First-principles data

Compound & Symmetry & Case & Functional & Remark & Energy of substitution [eV] \\
\hline
Co2AlSi2 & P-3m1 & Tl substituting for Al, 1 in 6 & AM05 & doubtful: it includes the strain energy of another functional's geometry & 3.36 \\
YSi₃ & I4/mmm & Ta substituting for Y (Ta_Y) (site 1 of 2), 1 out of 8 & r²SCAN & - & 2.56 \\
Ti₃VSi₈ & C2 & Bi substituting for Si (Bi_Si) (site 5 of 6), 1 out of 24 & r²SCAN+SOC & - & 3.43 \\
Ti₅Nb₃N₈ & P-1 & vanadium substituting for Nb (site 1 of 2), 1 out of 6 & MACE-MPA-0 (machine-learned potential) & - & -0.31 \\
MgGa₂Se₂Te₂ & P1 & Cu substituting for Mg (Cu_Mg), 1 out of 5 & r²SCAN & - & 2.60 \\
Ga₃AlP₂Sb₂ & Cmm2 & Sn substituting for Ga (Sn_Ga) (site 2 of 2), 1 out of 12 & LDA & doubtful: it includes the strain energy of another functional's geometry & 1.12 \\
ordered Mg₂.₅Zn₀.₅Ga & P6₃/mmc & Li substituting for Mg (Li_Mg) (4-fold site), 1 out of 30 & r²SCAN+SOC & doubtful: it includes the strain energy of another functional's geometry & -0.26 \\
Ra₂ScPtO₆ & Fm-3m & S substituting for O (S_O), 1 out of 24 & OFR2 & doubtful: it includes the strain energy of another functional's geometry & 3.08 \\
ilmenite-type ZnTiO3 & R-3 & Mg substituting for Ti, 1 in 8 & optB86b-vdW & doubtful: it includes the strain energy of another functional's geometry & 5.84 \\
CaB₂C₂ & I4/mcm & In substituting for Ca (In_Ca), 1 out of 8 & PET-OMat-S (machine-learned potential) & - & 4.12 \\
D0c Pt₃Al & - & Fe substituting for Al (Fe_Al), 1 out of 8 & PET-OMat-S (machine-learned potential) & - & 2.27 \\
ThRhSb & F-43m & Se substituting for Sb (Se_Sb), 1 out of 8 & PBEsol & - & 0.26 \\
GaAl3B2P6 & C2 & C substituting for P (next to 2 Al and 2 B), 1 in 18 & PET-OMat-S (machine-learned potential) & - & 1.93 \\
CsRbAg₂HfSe₄ & P2 & Bi substituting for Hf (Bi_Hf), 1 out of 4 & MS0 & doubtful: it includes the strain energy of another functional's geometry & 5.04 \\
MnGe2 & I4/mcm & Co substituting for Mn, 1 in 8 & PBEsol & - & -0.12 \\
D022 tantalum trialuminide & - & Al-site Bi (site 1 of 2), 1 out of 27 & r²SCAN+rVV10 & - & 3.67 \\